First-principles data

compound  case  method  remark  segregation energy at the preferred site with respect to the substitutional position in bulk Mo (negative = exothermic) [eV]
silver at the coincidence-lattice interface of molybdenum (110) with the (0001) face of β-phase Si3N4  one solute per 1.05 nm² of interface, lattice-matched at 15:2 surface cells with a 19.5° twist, mismatch strain of 3.6% and 1.5% taken up by Si3N4  RPBE  not checked against measurements; an idealized interface, with no sites tried inside the Si3N4  -1.28